DFT results

Q: What does r2SCAN ΔSCF give for B on Ga's site next to O on As's site in zinc-blende GaAs [F-43m] (charge -1, atom: Ga with 1 O at 1.97 Å and 3 As at 2.42 to 2.55 Å, 2.0 Å from the defect) (remark: such values missed their lab check, which had only other elements; one k-point can split like atoms by about 0.3 eV)?
A: The initial-state term of ΔEB(Ga 2p) (defective minus perfect crystal) is 0.03 eV and the screening contribution to the Ga 2p binding-energy shift with respect to the pristine crystal is 0.21 eV.